Simulation summary

Q: What does r2SCAN give for an O atom (bonded to 1 In, 1 Ga and 1 Zn; 3.14 Å from the defect) at an O vacancy (charge 0; the missing O was bonded to 3 In; nearest metals In at 1.9 Å, In at 2.0 Å, In at 2.1 Å, Zn at 2.9 Å and Ga at 3.4 Å) in amorphous InGaZnO4 cooled from the melt at 3 K/ps (remark: not checked against measurements; a learned potential made the glass; with the core hole its sign may differ)?
A: The initial-state O 1s binding energy relative to the average for oxygen in the defect-free film is -0.25 eV and the initial-state chemical shift of the O 1s XPS binding energy from the same atom's defect-free value is 0.05 eV.